Simulation summary

crystal, space group, case, method, remark, result
In3GaN2As2, Cm, -0.5% biaxial strain in the (010) plane, PBEsol, -, energy relative to the unstrained structure 0.532 meV atom⁻¹; average in-plane stress (tensile positive) -0.871 GPa
MgAl2O4, Cmcm, +0.5% uniaxial strain along [001], rigid-ion Morse (force field), -, energy relative to the unstrained structure 0.197 meV atom⁻¹; longitudinal stress in uniaxial tension (+) or compression (−) 1.503 GPa
Mo2CrS2Se4, P3m1, "-3% biaxial strain in the (0001) plane, other dimensions held", LDA+U, not the ground state; doubtful, energy relative to the unstrained structure 26.80 meV atom⁻¹; average in-plane stress (tensile positive) -8.127 GPa
GaAlS2Se, Cm, "+2.4% uniaxial strain along [010], other dimensions held", PBEsol, -, energy relative to the unstrained structure 3.670 meV atom⁻¹; longitudinal stress in uniaxial tension (+) or compression (−) 2.264 GPa
BiSb3S4Te2, Cm, -2% uniaxial strain along [010], rVV10, -, energy relative to the unstrained structure 2.392 meV atom⁻¹; longitudinal stress in uniaxial tension (+) or compression (−) -1.367 GPa
ZrS3, P21/m, -2.4% biaxial strain in the (001) plane, r2SCAN+D3(BJ), -, energy relative to the unstrained structure 12.19 meV atom⁻¹; average in-plane stress (tensile positive) -3.979 GPa
CuPbAsO4, P-1, "+1.5% biaxial strain in the (001) plane, other dimensions held", r2SCAN, -, energy relative to the unstrained structure 2.231 meV atom⁻¹; average in-plane stress (tensile positive) 1.485 GPa
Ru4NiPdAl4, Amm2, "-1.5% uniaxial strain along [001], other dimensions held", MACE-MPA-0 (machine-learned potential), -, energy relative to the unstrained structure 2.365 meV atom⁻¹; longitudinal stress in uniaxial tension (+) or compression (−) -3.814 GPa
KBiO2, C2/c, +2% biaxial strain in the (010) plane, PET-MAD-S 1.6+D3(BJ) (machine-learned potential), -, energy relative to the unstrained structure 4.682 meV atom⁻¹; average in-plane stress (tensile positive) 2.004 GPa
alpha-SnS, Pnma, "+2% biaxial strain in the (100) plane, other dimensions held", LDA, -, energy relative to the unstrained structure 6.077 meV atom⁻¹; average in-plane stress (tensile positive) 1.991 GPa
Sr2PtH4, I4/mmm, -2% biaxial strain in the (001) plane, LDA+SOC, -, energy relative to the unstrained structure 3.792 meV atom⁻¹; average in-plane stress (tensile positive) -2.308 GPa
CaBi2HfO6, R3, -3.6% biaxial strain in the (0001) plane, MACE-MPA-0 (machine-learned potential), -, energy relative to the unstrained structure 29.00 meV atom⁻¹; average in-plane stress (tensile positive) -8.411 GPa
IrAsTe, Pmn21, +1% biaxial strain in the (100) plane, LDA, -, energy relative to the unstrained structure 3.042 meV atom⁻¹; average in-plane stress (tensile positive) 2.431 GPa
HgPbSe2, P-4m2, +3% biaxial strain in the (110) plane, PET-OMat-S (machine-learned potential), -, energy relative to the unstrained structure 3.599 meV atom⁻¹; average in-plane stress (tensile positive) 0.526 GPa
B2PAs, P-4m2, -1.2% uniaxial strain along [100], GFN1-xTB (tight binding), -, energy relative to the unstrained structure 1.856 meV atom⁻¹; longitudinal stress in uniaxial tension (+) or compression (−) -4.004 GPa
PtS, P42/mmc, -0.8% biaxial strain in the (110) plane, PBEsol, -, energy relative to the unstrained structure 1.082 meV atom⁻¹; average in-plane stress (tensile positive) -1.137 GPa
Au3Ag4, Immm, "+3.6% uniaxial strain along [010], other dimensions held", EAM (force field), -, energy relative to the unstrained structure 8.421 meV atom⁻¹; longitudinal stress in uniaxial tension (+) or compression (−) 4.205 GPa
CN, Pnnm, +1% uniaxial strain along [010], optB88-vdW, -, energy relative to the unstrained structure 0.794 meV atom⁻¹; longitudinal stress in uniaxial tension (+) or compression (−) 4.378 GPa
AlB3N4, P-4m2, +1.2% biaxial strain in the (001) plane, SG4, -, energy relative to the unstrained structure 3.946 meV atom⁻¹; average in-plane stress (tensile positive) 7.861 GPa
ZnO, P3m1, -2.4% biaxial strain in the (0001) plane, Tersoff (force field), -, energy relative to the unstrained structure 9.722 meV atom⁻¹; average in-plane stress (tensile positive) -5.580 GPa
ordered Cd0.6Zn0.4Se0.4Te0.6, Imm2, -1% biaxial strain in the (010) plane, PET-OMat-S (machine-learned potential), -, energy relative to the unstrained structure 1.443 meV atom⁻¹; average in-plane stress (tensile positive) -0.739 GPa
CdCN2, R-3m, +1% biaxial strain in the (0001) plane, r2SCAN+D3(BJ)-ATM, -, energy relative to the unstrained structure 1.098 meV atom⁻¹; average in-plane stress (tensile positive) 1.326 GPa
SrAlInSnO6, R3, +2% biaxial strain in the (11-20) plane, PET-OMat-S (machine-learned potential), -, energy relative to the unstrained structure 6.516 meV atom⁻¹; average in-plane stress (tensile positive) 3.425 GPa
TiRhCuGa, F-43m, "+2.4% biaxial strain in the (111) plane, other dimensions held", PET-OMat-S (machine-learned potential), -, energy relative to the unstrained structure 17.05 meV atom⁻¹; average in-plane stress (tensile positive) 7.544 GPa
RbMgAgTe2, I-4m2, +0.5% uniaxial strain along [001], PET-OMat-S (machine-learned potential), -, energy relative to the unstrained structure 0.065 meV atom⁻¹; longitudinal stress in uniaxial tension (+) or compression (−) 0.125 GPa
2H-SnS2, -, +2.4% shear strain between [0001] and [11-20], r2SCAN+D3(BJ), -, energy relative to the unstrained structure 0.400 meV atom⁻¹; τ_shear 0.228 GPa
Cs2ZnF5, P4/mmm, +2% biaxial strain in the (001) plane, PBEsol, -, energy relative to the unstrained structure 1.611 meV atom⁻¹; average in-plane stress (tensile positive) 0.587 GPa
ZrAuCu4, F-43m, +0.8% biaxial strain in the (111) plane, EAM (force field), -, energy relative to the unstrained structure 1.265 meV atom⁻¹; average in-plane stress (tensile positive) 1.813 GPa
CaAgRhH6, F-43m, +0.75% uniaxial strain along [001], vdW-DF2, -, energy relative to the unstrained structure 0.066 meV atom⁻¹; longitudinal stress in uniaxial tension (+) or compression (−) 0.430 GPa
Ti2AlN MAX phase, -, -1% biaxial strain in the (0001) plane, CHGNet 0.3.0 (machine-learned potential), -, energy relative to the unstrained structure 2.422 meV atom⁻¹; average in-plane stress (tensile positive) -2.834 GPa
Sr6AsN, C2/m, "-3% uniaxial strain along [100], other dimensions held", CHGNet 0.3.0 (machine-learned potential), -, energy relative to the unstrained structure 2.787 meV atom⁻¹; longitudinal stress in uniaxial tension (+) or compression (−) -0.798 GPa
half-Heusler ZrIrSb, -, -3.6% biaxial strain in the (001) plane, LDA, -, energy relative to the unstrained structure 48.48 meV atom⁻¹; average in-plane stress (tensile positive) -10.83 GPa